Computed values

| crystal | symmetry | case | method | volume [Å³/atom] |
|---|---|---|---|---|
| CaPbZr₂O₆ | #25 | at 2.5 GPa | DFT-PBE | 14.4 |